Within hybrid DFT (HSE06), the gadolinium aluminum oxide Gd3AlO (P-4m2) (at 6 GPa) is found to have a magnetic moment of 0.00 Bohr magnetons per atom.

Within DFT (r2SCAN), the titanium niobium oxide TiNbO4 (I-4m2) (+6.75% shear strain between [100] and [001]) is found to have a magnetic moment of 0.13 Bohr magnetons per atom.

Within DFT (LDA), the Fe-Sn compound Fe13Sn3 (Pm-3m) is found to have a magnetic moment of 1.69 Bohr magnetons per atom.

Nb2FeIr (P4/mmm) was studied in MN15-L (remark: doubtful), where its magnetic moment equals 0.50 Bohr magnetons per atom.

Within PBEsol+SOC, the Y-Mn-Zn-Ga compound Y2MnZn4Ga3 (P-4m2) is found to have a magnetic moment of 0.37 Bohr magnetons per atom.

the tungsten titanium chromium carbide WTiCrC3 (P3m1) was studied in optB86b-vdW, where its magnetic moment equals 0.08 Bohr magnetons per atom.

the Pt-Mn compound Pt5Mn (P4/mmm) was studied in DFT-PBEsol (remark: not the ground state), where its magnetic moment equals 0.58 Bohr magnetons per atom.

Within WC, the Fe-Pd-Cu-Ag compound Fe2Pd6CuAg (Cm) is found to have a magnetic moment of 0.74 Bohr magnetons per atom.

Within r²SCAN+rVV10, MoMnSe3Te (Pm) (remark: doubtful) is found to have a magnetic moment of 0.22 Bohr magnetons per atom.

the Co-Ag-Ni compound Co4AgNi (P-6m2) was studied in r²SCAN+rVV10, where its magnetic moment equals 1.31 Bohr magnetons per atom.

the zirconium iron gallium carbide Zr2FeGaC (P4/mmm) was studied in DFT (r2SCAN) (remark: not the ground state), where its magnetic moment equals 0.49 Bohr magnetons per atom.

the lithium chromium sulfide LiCrS2 (C2/m) (at 6 GPa) was studied in DFT (r2SCAN), where its magnetic moment equals 0.00 Bohr magnetons per atom.

Within DFT (r2SCAN), the V-Mn-Ir compound V2MnIr9 (P4/mmm) (remark: not the ground state) is found to have a magnetic moment of 0.28 Bohr magnetons per atom.

α-MnSO4 was studied in optB86b-vdW, where its magnetic moment equals 0.83 Bohr magnetons per atom.

Experimentally, unstrained Fe3Si (D0_3, Fm-3m) has a saturation moment per atom of 1.15 μB (polycrystal, 300 K, MPMS magnetometry). D03 Fe3Si (+1.2% uniaxial strain along [001]) was studied in DFT (r2SCAN), where its magnetic moment equals 1.71 Bohr magnetons per atom.

RuCo2NiAl4 (P4/mmm) (+2.4% biaxial strain in the (100) plane, other dimensions held) was studied in hybrid DFT (HSE06), where its magnetic moment equals 0.22 Bohr magnetons per atom.